Crystal; Case; Theory; Remark; Vertical level above valence band of β-Ga2O3 (charge 0 to +1) [eV]; Reorganization energy in the final charge state, q = 0 → +1 [eV]; Configuration coordinate displacement ΔQ for the +1/0 transition [amu^½ Å]
interstitial H near the interface of amorphous Al2O3 on β-Ga2O3(-201); 1.2 Å inside a-Al2O3 from interface 2, coordinated by 1 O (q = +1) or 1 Ga (q = -1); HSE; "one site in one model; one charge is only metastable; this method missed its lab check; includes rebonding"; 0.43; 5.45; 4.2